* CrRbICl$_2$ (P4$_2$/mcm): r2SCAN+U D$_{calc}$ 3.58 g/cm3, ΔE vs. competing phases 76 meV/atom
* BiLi$_4$Se$_2$I$_3$ (R-3m): r2SCAN+D4 D$_{calc}$ 5.07 g/cm3
* BiCl3 (Cmcm): r2SCAN+D4 D$_{calc}$ 5.15 g/cm3, ΔE vs. competing phases -262 meV/atom [measured: BiCl3 (phase not stated): density = 4.75 g/cm³ (298 K)]
* Dy3InC (Pm-3m, cubic): r2SCAN+rVV10 D$_{calc}$ 8.73 g/cm3, Fermi-level density of states 0.08 per eV per atom
* RbMnO2 (I-42d): PBE D$_{calc}$ 4.21 g/cm3, atomisation energy per atom 4.30 eV/atom
* BeLi$_6$SiN$_4$ (I-4): r2SCAN D$_{calc}$ 2.35 g/cm3, atomisation energy per atom 3.95 eV/atom
* CoCrSiP (P2$_1$), non-spin-polarized: r2SCAN D$_{calc}$ 6.30 g/cm3, atomisation energy per atom 4.35 eV/atom, Fermi-level density of states 0.35 per eV per atom
* PdUAs (P6$_3$/mmc): r2SCAN D$_{calc}$ 10.95 g/cm3, ΔE vs. competing phases 15 meV/atom, atomisation energy per atom 5.04 eV/atom, Fermi-level density of states 0.22 per eV per atom
* FeCuCl$_4$ (P-42c): r2SCAN+U+rVV10 D$_{calc}$ 3.08 g/cm3, ΔE vs. competing phases 71 meV/atom
* PbTl$_2$Te$_2$ (R-3m): r2SCAN D$_{calc}$ 7.97 g/cm3, ΔE vs. competing phases 33 meV/atom, atomisation energy per atom 2.70 eV/atom
* InCdRh$_2$ (Fm-3m): r2SCAN D$_{calc}$ 11.03 g/cm3, ΔE vs. competing phases -20 meV/atom, atomisation energy per atom 3.96 eV/atom, Fermi-level density of states 0.37 per eV per atom
* LiErTe2 (R-3m): optB86b-vdW D$_{calc}$ 6.45 g/cm3